First-principles data

According to MACE-MPA-0 (machine-learned potential), CuAg9(110) surface [P4/mmm] (4.1 Å slab) has a γ_surf of 0.83 J m⁻². At the DFT-HSE06 level, Au3Ge2(110) surface [P-1] (8.9 Å slab) (remark: doubtful: it includes the strain energy of another functional's geometry) shows a γ_surf of 0.56 J m⁻². According to PET-MAD-S 1.6 (machine-learned potential), AlCuPd2(100) surface [I4/mmm] (8.0 Å slab) has a γ_surf of 1.68 J m⁻². At the LAK level, Na2KP(110) surface [Fm-3m] (7.6 Å slab) (remark: doubtful: it includes the strain energy of another functional's geometry) shows a γ_surf of 0.50 J m⁻². According to MACE-MPA-0 (machine-learned potential), ZnCuRhHf(110) surface [F-43m] (8.7 Å slab) has a γ_surf of 1.34 J m⁻². According to DFT-PBEsol, Bi2RbCsS4(100) surface [C2] (15.7 Å slab) has a γ_surf of 0.16 J m⁻². At the optB88-vdW level, AlLuMgO4(11-20) surface [R3m] (5.0 Å slab) (remark: doubtful: it includes the strain energy of another functional's geometry) shows a γ_surf of 1.58 J m⁻². At the r²SCAN+SOC level, IrPTe(001) surface [Pbca] (18.3 Å slab) (remark: doubtful: it includes the strain energy of another functional's geometry) shows a γ_surf of 0.72 J m⁻². According to DFT-r2SCAN, the (010) surface of In3GaNAs3 [Cm] (6.0 Å film) has a γ_surf of 0.57 J m⁻². According to SOGGA, the (100) surface of AgInBi [Immm] (6.2 Å film) (remark: doubtful: it includes the strain energy of another functional's geometry) has a γ_surf of 0.70 J m⁻². According to DFT (LDA), GaZn2Au(110) surface [P4/mmm] (12.3 Å slab) (remark: doubtful: it includes the strain energy of another functional's geometry) has a γ_surf of 0.72 J m⁻². At the DFT-PBEsol level, GaInAg2Te4(100) surface [I-42m] (15.7 Å slab) shows a γ_surf of 0.49 J m⁻². At the DFT-r2SCAN level, the (100) surface of CaZn3Al [I4mm] (8.3 Å film) shows a γ_surf of 1.03 J m⁻². At the DFT-r2SCAN level, the (110) surface of AgZn4 [C2/m] (10.5 Å film) shows a γ_surf of 0.83 J m⁻². At the EAM (force field) level, PdCoZr4(101) surface [P4/mcc] (4.1 Å slab) shows a γ_surf of 1.72 J m⁻². At the PET-MAD-S 1.6 (machine-learned potential) level, Bi3AsS3(010) surface [P21/m] (10.3 Å slab) shows a γ_surf of 0.52 J m⁻².